DFT results

Compound, Theory, Remark, Reaction energy (each species adsorbed separately) [eV]
the reaction cyclo[C(CHC)CH(O)CHCHCHCH]* + O* → cyclo[C(CHC)CH(O)CCHCHCH]* + OH* on Ru(10-15), RPBE//rev-vdW-DF2, not checked against measurements, 1.17
elementary step SiF3CH3* + * → SiF2CH3* + F* on Mo(110), RPBE//rev-vdW-DF2, not checked against measurements, -0.32